Calculated properties

crystal; space group; functional; result
Na3TbAc2S6; C2/m; r²SCAN+rVV10; E_form -2.10 eV per atom
Pd5CuZn2; Pbam; DFT-r2SCAN; calculated bandgap energy 0.00 eV
La2Pt3ZnGa4; P-4m2; DFT-r2SCAN; "11 component of the elastic stiffness tensor in Voigt notation 157 GPa; 12 component of the elastic stiffness tensor in Voigt notation 83.7 GPa; 13 component of the elastic stiffness tensor in Voigt notation 104 GPa; 33 component of the elastic stiffness tensor in Voigt notation 155 GPa; 66 component of the elastic stiffness tensor in Voigt notation 11.7 GPa"
BaNi3Cu2; P6/mmm; DFT-r2SCAN; mean atomic volume 15.3 Å^3/atom